First-principles data

interstitial O at the asymmetric 52.2° grain boundary (3 -4 0)/(2 -11 10) (Σ75) in bcc Mo, site ranked 58 of 142 from the most stable by a learned potential, 0.67 solute atoms per nm² | LAK + Landauer transport (remark: the same calculation in r2SCAN missed its lab check on pure metals' clean boundaries; it moved off that site as it relaxed) | added area-specific resistance vs. the undoped boundary: 0.022 fΩ m² | RA product: 1.02 fΩ m² | mean electron reflectivity seen from the (3 $\bar{4}$ 0) grain: 54.1 % | mean electron reflectivity seen from the (2 $\bar{1}$1 10) grain: 53.3 % | Landauer conductance per unit area: 0.5262 ×10¹⁵ S/m²
reaction SiCl$_2$(NCO)(g) + e⁻ → SiCl(NCO)⁻(g) + Cl(g) | ωB97M-V//ωB97X-D3(BJ) (remark: not checked against measurements) | thermodynamic energy threshold E$_{thr}$ at 0 K: 1.65 eV
bare Cu(111) against SiOCH (modelled by methylated amorphous SiO$_2$ with 2.8 Si-CH$_3$ and 1.4 OH per nm²), initial uptake of RuO4 after the inhibitor diethyl sulfide (100 Pa; a full layer wherever it stays), p$_{precursor}$ = 10 Pa | transition-state theory on optB88-vdW//r2SCAN+rVV10 (no better than guessing on published processes) (remark: r2SCAN+rVV10 missed its lab check on sticking probabilities; first steps on ideal surfaces, not a film's selectivity; one patch of a glass that a learned potential made; the slab may have a lower form; this approach missed its lab check on selectivity; uptake on Cu(111) is rough; uptake on SiOCH may be too low) | log10 of the ratio of the uptake rate on Cu(111) to that on SiOCH at 150 °C: 12.0 | log10 of the ratio of the uptake rate on Cu(111) to that on SiOCH at 250 °C: 10.5 | log10 of the ratio of the uptake rate on Cu(111) to that on SiOCH at 350 °C: 9.5
gaseous RuO3(cyclo[NSiH2NHSiH2])(OH) | ωB97X-D3(BJ) (remark: a species has a lower, rearranged form) | dipole moment μ: 3.04 D